Computed values

According to DFT-PBEsol, Ba2InPO6 (Fm-3m) (on the lattice of Ba2InSbO6) (remark: without LO-TO splitting) has a highest optical phonon frequency at Γ of 574 cm⁻¹.

At the DFT-r2SCAN level, La2BiO2 (I4/mmm) (-0.8% biaxial strain in the (001) plane) (remark: without LO-TO splitting) shows a highest optical phonon frequency at Γ of 441 cm⁻¹.